Computed values

At the r2SCAN+U level, the (010) surface plane of NbCuO$_3$F in P-1, triclinic shows a surface energy of 0.57 J/m².
According to OFR2, CuAu-type PtNi has a density of 16.32 g/cm³ and a states at Fermi level of 1.17 per eV per atom.
At the r2SCAN+rVV10 level, the (10-12) surface plane of NaSiP in P6$_3$mc, hexagonal (remark: may be polar) shows a surface energy of 0.91 J/m².
At the r2SCAN+rVV10 level, the (051) surface plane of Bi$_3$Ag in Imm2, orthorhombic shows a surface energy of 0.49 J/m².
According to HSE06+D3, AgHoBaS$_3$ in C2/m, monoclinic (remark: 4f moments left out) has a net magnetic moment of 0.00 μB per atom.
According to r²SCAN, the (107) surface plane of ZnHf$_2$ in I4/mmm, tetragonal has a surface energy of 1.96 J/m².
At the HSE06+D3 level, Ga$_4$HgAs$_4$Se in R3m, rhombohedral shows a volume of 23.1 Å³ per atom.
According to DD-r2SCANH with spin-orbit coupling, ordered CdTe$_{0.25}$Se$_{0.75}$ in Pmm2, orthorhombic has a calculated band gap of 1.47 eV.
At the PBEsol level, Rh$_2$Zr$_4$N in Fd-3m, cubic shows a volume of 16.5 Å³ per atom.
At the r²SCAN level, a $\mathrm{v_{S}}$ (q = 0) center in Sc$_6$AsS$_3$ in P2$_1$/m, monoclinic (μ_S at the S-rich limit) shows a formation energy of 4.51 eV.
According to r²SCAN, InCu$_2$BSe$_4$ in I-4, tetragonal has a volume of 20.6 Å³ per atom.
At the r²SCAN level, HgF2 in Fm-3m shows a surface energy of the lowest termination of (001) of 0.574 J/m².
At the r2SCANh level, Ca$_7$GeMo$_8$O$_{32}$ in P1, triclinic shows a volume of 13.0 Å³ per atom.
According to r²SCAN, the (001) surface plane of Y$_3$Si$_6$N$_{11}$ in P4bm, tetragonal (remark: may be polar) has a surface energy of 2.26 J/m².
According to r2SCAN+rVV10, Heusler GaNbNi$_2$ in Fm-3m, cubic has a net magnetic moment of 0.00 μB per atom.
According to r²SCAN, the (100) surface of Mg in Im-3m has a surface energy of 0.80 J/m². As measured, Mg (P63/mmc) has a mean surface energy of 0.79 J/m².
At the rev-vdW-DF2 level, In$_2$Bi$_2$Te$_5$ in P-3m1, trigonal shows a volume of 32.9 Å³ per atom.
According to r²SCAN, the (10-2) surface plane of ordered Li$_2$Mg$_{0.5}$Hg$_{0.5}$ in P2$_1$/m, monoclinic has a surface energy of 0.63 J/m².
At the r2SCAN+rVV10 level, Al2BiSb in I-42d, No. 122 shows a calculated least direct gap of 1.10 eV.
According to r2SCAN+rVV10, In$_3$SbS$_2$ in Pmn2$_1$, orthorhombic has a net magnetic moment of 0.00 μB per atom.
At the r2SCAN+rVV10 level, Y4In2O in I4/mmm shows a shear modulus of 45 GPa and a Young's modulus of 112 GPa.
At the the study of adsorption in HSE06+D4 (starting from r2SCAN's structures) level, the (100) surface plane of rock-salt HfN shows an adsorption energy of O by HSE06+D4 of -1.339 eV.
At the r²SCAN level, the (131) surface plane of Pt$_2$Pd$_3$Sb in Cmmm, orthorhombic shows a surface energy of 1.27 J/m².
At the r²SCAN level, chalcopyrite GaCuS$_2$ shows a binding energy of a hydrogen-like donor of 26.3 meV, an orbital radius of a hydrogen-like donor of 28.0 Å and a static permittivity that screens a point charge of 9.7.